formula & symmetry & method & result & experiment \\
\hline
V2MoO8 & Cmm2 & G0W0 with spin-orbit coupling & calculated band gap E$_g$ 2.19 eV & - \\
CrB-type ScSi & Cmcm & r²SCAN & density 3.35 g/cm3; energy above the convex hull of competing phases -78 meV per atom; density of states at the Fermi level 0.48 per eV per atom & density = 3.36 g/cm³ (CrB type) \\
HgMg$_2$Te$_3$ & Imm2, #44 & DD-RSH-CAM with spin-orbit coupling & offset of the lowest direct gap above the band gap calculated with DD-RSH-CAM 0.00 eV & - \\
AlPtLu & P$\bar{6}$2m, #189 & r²SCAN & magnetic moment per atom 0.00 μ_B/atom & - \\